DFT results

HSE06 run on Al2NbTi in P4/mmm, neutral Al vacancy, 32-atom cell finished: D(E) averaged from about 0.4 eV below to about 0.4 eV above E_F = 0.477 states/eV per atom
PBEsol run on Co2IrNb in P4/mmm finished: D(E) averaged from about 0.4 eV below to about 0.4 eV above E_F = 0.886 states/eV per atom
rMS-RPBEl run on Sc2AgGa2 in C2/m, (010) surface, 8.5 Å film finished: calculated E_g = 0.00 eV
PBEsol run on Co2PtNi3 in R-3m finished: D(E) averaged from about 0.4 eV below to about 0.4 eV above E_F = 1.238 states/eV per atom, spin polarization near the Fermi level = -60.91 %, polycrystalline shear modulus in the Voigt-Reuss-Hill approximation = 100.1 GPa, E_VRH = 263.9 GPa, C11 = 412.1 GPa, C12 = 181.3 GPa
r2SCAN+D3(BJ) run on As2BaNa4 in R-3m, neutral Ba antisite on the Na site (11-fold site), 28-atom cell (remark: doubtful: the moment doesn't fit the electron count, so bands are partly filled on this k-mesh) finished: total magnetization of the cell = 0.778 Bohr magnetons, maximum local spin moment = 0.051 Bohr magnetons
r²SCAN run on Ag3FSe3Te in R3m finished: orientationally averaged effective hole mass (harmonic average) = 0.579 m0, median optical transition energy = 3.835 eV
PBEsol run on Fe5Ge in P-3m1, (11-20) surface, 6.0 Å film finished: WF = 4.94 eV
WC run on β-MgMoO4 in C2/m, Ta substituting for Mo (site 2 of 2), 1 in 4 (remark: doubtful: it includes the strain energy of another functional's geometry) finished: ΔE_sub = -0.25 eV
r2SCAN+D4 run on CaB2S4 in Cc, neutral B-on-S antisite (site 2 of 4), 42-atom cell, from the pure elements (remark: doubtful: it includes the strain energy of another functional's geometry) finished: formation enthalpy = 3.39 eV
r²SCAN run on FeO4P in P-1, neutral O vacancy (site 1 of 4), 36-atom cell finished: average nearest-neighbor outward relaxation at the defect site = -0.327 angstrom, max. displacement of host atoms = 0.390 angstrom
MS1 run on InLaZn in P6_3mc, substitutional Pb on the In site, 1 in 8 (remark: doubtful: it includes the strain energy of another functional's geometry) finished: ΔE_sub = -0.03 eV
HSE06 run on NbSbTi2, (110) surface slab, about 10 Å thick (on the ordered crystal's own axes), with P for the outermost Sb finished: WF = 3.99 eV